[r2SCAN+U] La2NiVO6 (space group R-3, #148): atomic volume = 11.9 Å³/atom